| crystal | symmetry | functional | remark | magnetization M [μB per atom] |
|---|---|---|---|---|
| Au2ICl | Cmme | r2SCAN+rVV10 | - | 0.00 |
| Ti5Ge3 | No. 193 | DFT (r2SCAN) | - | 0.00 |
| BaAlSiH | No. 156 | r2SCAN+rVV10 | - | 0.00 |
| Zr3Co2RuSb3 | No. 119 | DFT (r2SCAN) | - | 0.00 |
| Re10Ga11Si9 | No. 3 | DFT (r2SCAN) | - | 0.00 |
| LiIr | No. 194 | r2SCAN+rVV10 | - | 0.00 |
| Ac2PbSb | No. 166 | DFT (r2SCAN) | - | 0.00 |
| LaThAl3 | No. 63 | DFT (r2SCAN) | the magnetic order is undecided | 0.12 |
| Rb2AgSbCl6 | No. 14 | r2SCAN+rVV10 | - | 0.00 |
| BaAgAs | No. 129 | DFT (r2SCAN) | - | 0.00 |
| Mo2CuAl5 | No. 134 | DFT (r2SCAN) | - | 0.00 |
| Ti2Ta3AlC4 | P-6m2 | DFT (r2SCAN) | - | 0.00 |
| SrLaH5 | No. 9 | DFT (r2SCAN) | - | 0.00 |
| Na5ICl4 | No. 87 | DFT (r2SCAN) | - | 0.00 |
| YBi2MnO8 | No. 12 | DFT (r2SCAN) | - | 0.00 |
| KSiBO4 | No. 173 | DFT (r2SCAN) | - | 0.00 |
| LuZr3 | No. 221 | DFT-PBE | - | 0.00 |
| CaYCuI6 | P312 | r2SCAN+rVV10 | - | 0.00 |
| Li2Ta3WO12 | No. 35 | DFT (r2SCAN) | the magnetic order is undecided | 0.00 |
| Pd2B | Pnnm | DFT-PBE | - | 0.00 |
| Y2Cu10Sb2H | P-4m2 | DFT (r2SCAN) | - | 0.00 |
| ZrCu3As2 | No. 164 | DFT (r2SCAN) | - | 0.00 |
| PbGd2I2 | No. 164 | r2SCAN+rVV10 | - | 0.00 |
| V4GaGe2Si | No. 140 | DFT (r2SCAN) | - | 0.00 |
| BaPtGe | No. 198 | DFT (r2SCAN) | - | 0.00 |
| Li3AgRe4O8F16 | No. 1 | r2SCAN+rVV10 | - | 0.00 |
| TlSbO3 | No. 148 | rev-vdW-DF2 | - | 0.00 |
| BiCuTe2 | No. 186 | r2SCAN+rVV10 | - | 0.00 |
| Rb2PoI6 | No. 225 | r2SCAN+rVV10 | - | 0.00 |
| Gd3Pt | No. 62 | DFT (r2SCAN) | the magnetic order is undecided | 5.95 |
| Ta4VC5 | No. 87 | DFT (r2SCAN) | - | 0.00 |
| γ-CsPbI3 | Pnma | r2SCAN+rVV10 | - | 0.00 |